DFT results

amorphous phase of InGaZnO4 (3 K/ps quench), O atom (bonded to 2 Ga and 1 Zn; 3.04 Å from the defect) at interstitial H (charge +1; as a hydroxyl; nearest metals Ga at 2.3 Å, Ga at 2.4 Å, In at 2.6 Å, Ga at 3.0 Å and Ga at 3.0 Å) by r2SCAN meta-GGA (remark: such values missed their lab check; a learned potential made the glass) → C_Q(¹⁷O) 5.32 MHz, electric field gradient asymmetry parameter 0.25